Computed values

Q: What does DFT (r2SCAN) give for an O atom (bonded to 1 In, 1 Ga and 1 Zn; 3.52 Å from the defect) at an O vacancy holding two H (charge +2; as one H on metal and a hydroxyl; the missing O was bonded to 3 In and 1 Zn; nearest metals In at 2.1 Å, In at 2.1 Å, In at 2.6 Å, Zn at 2.7 Å and Ga at 3.2 Å) in amorphous phase of InGaZnO₄ (3 K/ps quench) (remark: such values missed their lab check; a learned potential made the glass)?
A: The nuclear quadrupole coupling constant C_Q of ¹⁷O is 3.22 MHz and the quadrupolar asymmetry parameter ηQ is 0.47.